DFT results

substrate-free Hf0.5Zr0.5O2 film with a thickness of 8 cation layers, cut parallel to the (011) plane of the polar Pca21 crystal, polar axis c, Hf and Zr in alternate planes, at +1.5% biaxial strain, bare, faces named by its polarization as cut by r²SCAN+rVV10 (remark: not checked against measurements; the film left that phase as it relaxed, and what it became depends on the search) -> ⟨M–O⟩ bond length of 3-coordinated O at the positive polar (P⁺) termination 2.16 Å, mean net Bader charge of O coordinated to 3 metal atoms at the positive polar face -1.32 e
freestanding (101)-oriented tetragonal ZrO2 (P42/nmc) thin film with a thickness of 5 cation layers, indexed with a = 3.6 Å, b = 3.6 Å, c = 5.2 Å, coverage of 2 H2O per 45 Å² on each surface by r²SCAN+rVV10 (remark: not checked against measurements) -> average metal–oxygen bond distance for surface O bonded to 3 cations 2.15 Å, average net atomic charge (Bader) of surface oxygen with 3 cation neighbors -1.32 e, average metal–oxygen bond distance for surface O bonded to 4 cations 2.26 Å, average net atomic charge (Bader) of surface oxygen with 4 cation neighbors -1.35 e, average M–OH bond length for surface OH coordinated to 1 cation 2.01 Å, mean Bader charge qB of surface OH ligands bound to 1 metal centre -0.65 e